DFT results

formula	method	mean density of states in a window of roughly ±0.2 eV centred on EF [states/eV per atom]	mean Fermi velocity ⟨vF⟩ [10⁵ m/s]
γ-vanadium dihydride	LDA	0.444	3.603